r²SCAN+rVV10 gives a normal Si-Si bond near the interface between SiO₂ and Si₀.₅Ge₀.₅(001) strained to the Si lattice constant (1.6 Å into the Si0.5Ge0.5 from interface 1, total charge 0, reaction: Si-Si + NH3 → Si-NH2 + H-Si) (remark: one path at one site in one model; an end point may not be fully relaxed; the start differs between HSE06 and r2SCAN; not checked against measurements) an initial-state energy, EIS, with the lone neutral site and NH₃ in the gas phase as the energy zero of 0.08 eV.